{"formula": "baddeleyite-type hafnium oxide", "case": "nearest-neighbor V_Hf–W_Hf pair, charge -1, spin 1/2, about C1 symmetry, nucleus: O with 2 Hf at 2.11 to 2.22 Å, with the most spin", "xc": "HSE", "remark": "this charge is never the stable one", "isotropic ¹⁷O hyperfine coupling a [MHz]": -43.1, "axial ¹⁷O hyperfine coupling b (A∥ = a + 2b) [MHz]": -130, "quadrupole coupling eQVzz/h of ¹⁷O [MHz]": -15.3, "field-gradient asymmetry η": 0.11, "net spin on the atom (in its Voronoi cell) [electrons]": 0.897, "net s spin on the atom (in its PAW sphere) [electrons]": 0.012}